[r2SCAN+rVV10] hexagonal BFe4Lu [P6/mmm, no. 191], neutral point defect Lu_Fe (12-fold site), 36 atoms/cell: density of states within about 0.4 eV of the Fermi energy = 0.519 states/eV per atom, spin polarization around the Fermi energy = -28.09 %, net spin magnetization integrated over the cell = 47.6 μ_B, largest local spin magnetic moment μ_spin = 2.767 μ_B